Simulation summary

When In3Ga3SSe5 (Cm) (+1% (001) biaxial strain) is calculated with HSE06+D3(BJ), the calculated minimum direct energy gap is 1.485 eV, the energy relative to the unstrained structure is 1.079 meV/atom and the average in-plane normal stress (+ tensile, − compressive) is 0.657 GPa.